First-principles data

compound  space group  method  remark  ΔEf [eV per atom]  measured
PdIn2  R-3m  DFT-LDA  doubtful: it includes the strain energy of another functional's geometry  -0.23  -
GeSSe  #14  r²SCAN+D3(BJ)  -  -0.37  -
As2SbZn  #8  HSE06 hybrid DFT  doubtful: it includes the strain energy of another functional's geometry  0.03  -
Cd4MgS2Se3  #160  PBEsol+D3  -  -0.75  -
Ga2Al2P3Sb  C2  optB88-vdW  doubtful: it includes the strain energy of another functional's geometry  -0.45  -
AlCuSnTe4  #82  r2SCAN meta-GGA  -  -0.32  -
BaMgSi  Pnma  PET-OMAD-S (machine-learned potential)  -  -0.37  -
Ge5SiC2  R3m  DFT (PBEsol)  -  0.51  -
Sr2AuP  R-3m  DFT (PBEsol)  -  -0.83  -
Cd2S2Te3Zn3  #8  DFT (PBEsol)  -  -0.50  -
Hg2MgS4Zn  #121  BEEF-vdW  -  -0.62  -
CaSbSc  #129  optB88-vdW  -  -0.87  -
PdGeTe4  P2/m  HSE06 hybrid DFT  doubtful: it includes the strain energy of another functional's geometry  -0.13  -
O3SrZr  #11  r2SCAN meta-GGA  -  -3.45  O3SrZr (Pnma): formation enthalpy = -1767.3 kJ/mol, or -3.6634 eV/atom (298 K)
O2Rb2Zn  #139  DFT (PBEsol)  -  -1.30  -
Ba2Mg3Ag  R-3m  TPSS  doubtful: it includes the strain energy of another functional's geometry  -0.09  -